At the PET-MAD-S 1.6 (machine-learned potential) level, HfNb3C2N2 (Pmmm) shows a lowest optical phonon at the zone centre (negative if imaginary) of -66.51 cm⁻¹.
According to DFT-PBEsol, BiSbV2O8 (P2) has a lowest optical phonon at the zone centre (negative if imaginary) of 31.99 cm⁻¹.
According to DFT (LDA), HgCd2S2Se (R3m) has a lowest optical phonon at the zone centre (negative if imaginary) of 25.51 cm⁻¹.
At the HSE12 level, MgYAu2Cd2 (P-3m1) (+1.5% biaxial strain in the (0001) plane, other dimensions held) shows a lowest optical phonon at the zone centre (negative if imaginary) of 46.68 cm⁻¹.